DFT results

[r²SCAN] NaBe4P3 [R-3m]: ε_∞ = 7.60
[r²SCAN] Tl5K6Rb4Cl15 [P4/mmm]: ε_∞ = 3.22
[r²SCAN] SnK2F6 [P31c]: ε_∞ = 1.99, lowest optical phonon frequency at Γ = 42 cm⁻¹, highest phonon frequency at Γ with the non-analytical term correction = 592 cm⁻¹, average frequency of the IR-active modes = 113 cm⁻¹
[r²SCAN] ZnCuP [F-43m]: ε_∞ = 19.15, lowest optical phonon frequency at Γ = 108 cm⁻¹
[r²SCAN] NaKB10C2 [I4/m]: ε_∞ = 5.67, lowest optical phonon frequency at Γ = 134 cm⁻¹, highest phonon frequency at Γ with the non-analytical term correction = 1296 cm⁻¹
[r²SCAN] anatase-type ZrO2 [I41/amd]: ε_∞ = 4.12, lowest optical phonon frequency = 134 cm⁻¹, highest phonon frequency at Γ with the non-analytical term correction = 791 cm⁻¹, maximum refractive index n over all polarization directions = 2.04, max. principal BEC of Zr = 5.44 e; vs lab value: ZrO2 (phase not stated): electronic permittivity = 4.8 (refractive index squared)
[r²SCAN] LuBF6 [P2_1/m]: ε_∞ = 1.96, lowest optical phonon frequency at Γ = 40 cm⁻¹, highest phonon frequency at Γ with the non-analytical term correction = 1178 cm⁻¹
[r²SCAN] ilmenite NaSbO3: ε_∞ = 3.11